Computed values

CsMn2F6 [Imma]
functional: r2SCAN+U
volume per atom: 16.6 Å^3/atom

La2ScInO6 [P21/c]
functional: r2SCAN
formation enthalpy: -3.32 eV/atom

C$_{10}$H$_{12}$ClNO [P$\bar{1}$]
functional: r2SCAN+rVV10
energy offset between the first and second valence bands: 0.06 eV

Rb2NiPu3O12 [P-1]
functional: r2SCAN+U
volume per atom: 16.9 Å^3/atom